cubic molybdenum (Mo) [Im-3m], interstitial sulfur atom at the 1/2⟨111⟩ edge dislocation, b = 1/2⟨111⟩, line direction ⟨112⟩, slip plane (110), defect spacing of 7.7 Å along the line by PBEsol => distance from S to its nearest atom (at the core) 2.26 Å, Löwdin charge of S (at the core) 0.12 e, distance of its best site from the core's centre 1.4 Å, excess Voronoi volume of its best site in the clean core 6.9 %
hexagonal elemental ruthenium (Ru) [P63/mmc], S in an interstitial site at an edge ⟨a⟩ dislocation on the prismatic plane, slip vector 1/3⟨11-20⟩, slip plane (1-100), dislocation line parallel to [0001], linear defect density 1 per 8.5 Å by PBEsol => distance from S to its nearest atom (in the bulk) 2.09 Å, Löwdin charge of S (in the bulk) 0.46 e
hexagonal gallium mononitride (GaN) [P63mc], S substituting for N at a mixed (a+c) threading dislocation, 1/3⟨11-23⟩(1-100) slip system, dislocation line along [0001], lowest-energy core configuration found, 1 defect per 10.4 Å of dislocation length by r2SCAN => distance from S to its nearest atom (at the core, charge +1) 2.32 Å, Löwdin charge of S (at the core, charge +1) -0.14 e, distance of its best site from the core's centre (charge +1) 3.8 Å, excess Voronoi volume of its best site in the clean core (charge +1) 15.9 %
cubic gallium monoarsenide (GaAs) [F-43m], substitutional S on the As site at the As-core 90° Shockley partial, Burgers vector 1/6⟨112⟩, line along ⟨110⟩, glide plane (111), core structure: glide set, with the double-period reconstruction, one defect per 16.0 Å of line by r2SCAN => distance from S to its nearest atom (in the bulk, charge +1) 2.49 Å, Löwdin charge of S (in the bulk, charge +1) -0.10 e
Rh [Fm-3m], S on Rh's site at the 1/2⟨110⟩ 60° dislocation, Burgers vector 1/2⟨110⟩, line along ⟨110⟩, glide plane (111), one defect per 8.0 Å of line by PBEsol => distance from S to its nearest atom (in the bulk) 2.28 Å, Löwdin charge of S (in the bulk) 0.00 e
hexagonal titanium (Ti) [P63/mmc], S solute atom at an Ti lattice site near the I2 SF on (0001) by r2SCAN (remark: this method probably overstates the magnetism) => distance from S to its nearest atom (on the site nearest the fault plane) 2.78 Å, distance from S to its nearest atom (far from the fault) 2.583 Å, relaxation volume (far from the fault) -7.7 Å³
hexagonal cobalt metal (Co) [P63/mmc], S at an Co lattice site, (0001)⟨11-20⟩ edge dislocation,, slip vector 1/3⟨11-20⟩, slip plane (0001), line sense along ⟨1-100⟩, linear defect density 1 per 8.7 Å by RPBE => distance from S to its nearest atom (at the core) 2.32 Å, Löwdin charge of S (at the core) -0.37 e, Hirshfeld moment of S (at the core) 0.04 μB, distance of its best site from the core's centre 5.0 Å, excess Voronoi volume of its best site in the clean core -2.4 %
SiC [F-43m], S on Si's site at the antiphase boundary on (110), after sliding sideways from the ideal structure, charge 0 by r2SCAN => distance from S to its nearest atom (on the site nearest the fault plane) 1.808 Å, distance from S to its nearest atom (far from the fault) 1.802 Å, relaxation volume (far from the fault) 1.9 Å³